First-principles data

compound, symmetry, system, method, remark, result
cubic Laves phase TmAl₂, -, -, HSE06, -, maximum atom-resolved spin moment 1.625 Bohr magnetons
MgCd₂STe₂, "Cm, monoclinic", "(010) surface plane, film thickness 11.0 Å", PBEsol+D3(BJ), -, VBM depth below vacuum 5.54 eV
InAu₇Ge₂, "I4/mmm, tetragonal", "(100) surface plane, film thickness 8.7 Å", r²SCAN, "doubtful: the cells may differ in a second way, such as a distortion that only some of them made, so their differences needn't come from the stated change", WF 4.60 eV
ordered Ge₀.₂Si₀.₈, "I4₁/amd, tetragonal", "Sn_Ge, site fraction 1/10", OFR2, doubtful: it includes the strain energy of another functional's geometry, energy of substitution 0.52 eV
LaPt₄Zn₆, "P-6m2, hexagonal", "Au_Zn (11-fold site), site fraction 1/18", r²SCAN, -, a 7.268 Å; unit cell dimension c 4.106 Å; average distance from the dopant site to its 11 nearest neighbors 2.844 Å; volume change per atom 0.735 %
CsGeBrI2, P1, -, HISS, -, theoretical maximum gap around the Fermi energy 1.764 eV; theoretical HOMO-LUMO gap 1.764 eV
LaPt₂Zn₂, "I4/mmm, tetragonal", "(100) surface plane, film thickness 4.0 Å", HISS, doubtful, mean density of states in a window of roughly ±0.2 eV centred on E_F 0.287 states/eV per atom
GeBi₂Te₄, "R-3m, rhombohedral", "Re_Bi, site fraction 1/8", r²SCAN+rVV10, -, net spin magnetic moment per cell 2 Bohr magnetons; maximum atom-resolved spin moment 1.347 Bohr magnetons
CaZnGa₃, "I4mm, tetragonal", "(100) surface plane, film thickness 4.1 Å", r²SCAN, -, mean nearest-neighbour distance 2.679 Å; separation of the film's two opposite outermost atomic planes 2.423 Å; shortest interatomic distance 2.566 Å
Y6Al2C, Fm-3m, "(111) surface, 11.1 Å film", PBEsol, -, WF 3.58 eV
beta1-Cu₃Al, "Fm3̄m, #225", "bismuth replacing aluminum, 12.5% Bi substitution", r²SCAN+SOC, -, mean density of states in a window of roughly ±0.4 eV centred on E_F 0.269 states/eV per atom
TaMo7, P4/mmm, "neutral Ta vacancy, 32-atom cell", HSE06, -, mean density of states in a window of roughly ±0.4 eV centred on E_F 0.474 states/eV per atom